Calculated properties

At the PBEsol level, Ir3RhCo6 in No. 156 shows a formation energy of 0.1 eV per atom.
According to PBEsol, Ga4Al2PSb5 in No. 156 has a formation energy of -0.1 eV per atom.